monoclinic Ca4PrO(BO3)3 (PrCOB) [Cm, monoclinic]
functional: revPBE+D3
remark: of the electrons alone, at long wavelengths
index of refraction: 1.79
Δn: 0.0404